| Formula | Space group | System | Theory | Volume [Å^3/atom] |
|---|---|---|---|---|
| Be3CS | P3m1 | -1.2% biaxial strain in the (0001) plane | PBE+D3(BJ) | 10 |